Compound	Case	Functional	Remark	0 K thermochemical limit for the reaction [eV]
reaction GaH(g) + e⁻ → Ga⁺(g) + H⁻(g) + e⁻	-	PBE0-D3(BJ)//ωB97X-D3(BJ)	not checked against measurements	8.14
gas-phase dissociative electron attachment e⁻ + ZrMeCl3 → ZrCl3⁻ + CH3	-	PBE0-D3(BJ)//ωB97X-D3(BJ)	not checked against measurements; a ground state's spin is unsure	1.66
NH2⁻ + TaCl3 fragmentation channel in DEA to gaseous TaCl3(NH2)	-	r2SCAN-D4//ωB97X-D3(BJ)	not checked against measurements; a ground state's spin is unsure	3.45
dissociative attachment process e + SO(OH)2 → H + SO2(OH)⁻ in the gas phase	parent molecule: sulfurous acid	CCSD(T)//ωB97X-D3(BJ)	not checked against measurements	0.45